First-principles data

r2SCAN+rVV10 run on La-substituted Pbca HfO₂ (antipolar orthorhombic), La/(all cations) = 12.5%, compensating O vacancy site fraction = 3.12%, stress-free, one quasi-random Hf28La4O62 cell (remark: not checked against measurements) finished: shortest edge of the pseudocubic cell = 5.054 Å, middle edge of the pseudocubic cell = 5.143 Å, longest edge of the pseudocubic cell = 5.278 Å
r2SCAN+rVV10 run on Lu-doped monoclinic Hf₀.₅Zr₀.₅O₂ (P21/c) with Lu on 6.25% of cation sites and charge-compensating vacancies on 1.56% of O sites, stress-free, one quasi-random Hf15Zr15Lu2O63 cell (remark: not checked against measurements) finished: shortest edge of the pseudocubic cell = 5.132 Å, middle edge of the pseudocubic cell = 5.203 Å, longest edge of the pseudocubic cell = 5.295 Å
r2SCAN run on P21/c monoclinic phase of ZrO₂ with Ge dopants occupying 18.8% of cation sites, stress-free, one quasi-random Zr26Ge6O64 cell (remark: not checked against measurements; the monoclinic phase is strongly distorted) finished: shortest edge of the pseudocubic cell = 5.077 Å, middle edge of the pseudocubic cell = 5.094 Å, longest edge of the pseudocubic cell = 5.398 Å
LDA run on Ge-doped antipolar orthorhombic Pbca ZrO₂ with 12.5% of the cation sites occupied by Ge, stress-free, one quasi-random Zr28Ge4O64 cell (remark: not checked against measurements) finished: shortest edge of the pseudocubic cell = 4.973 Å, middle edge of the pseudocubic cell = 5.019 Å, longest edge of the pseudocubic cell = 5.165 Å